Computed values

1. zincblende SiGe (space group F-43m, no. 216), interstitial Co, an ordered alloy, charge 0, spin 3/2, about Td symmetry, nucleus: Ge with 4 Si at 2.40 Å, 4.81 Å from the atom with the most spin, mean of 4 alike: HSE06 (remark: the isotropic part lacks core polarization) smallest-magnitude principal value of the ⁷³Ge hyperfine tensor -2.99 MHz, ⁷³Ge A-tensor principal component (second largest in magnitude) -2.99 MHz, ⁷³Ge A-tensor eigenvalue of largest magnitude -3.16 MHz
2. diamond-cubic germanium, substitutional Fe dopant, at the measured lattice, charge -2, spin 2, about D2d symmetry, nucleus: Ge with 4 Ge at 2.44 to 2.46 Å, 3.97 Å from the atom with the most spin, mean of 8 alike: HSE06 (remark: the isotropic part lacks core polarization) smallest-magnitude principal value of the ⁷³Ge hyperfine tensor -3.25 MHz, ⁷³Ge A-tensor principal component (second largest in magnitude) -3.27 MHz, ⁷³Ge A-tensor eigenvalue of largest magnitude -3.83 MHz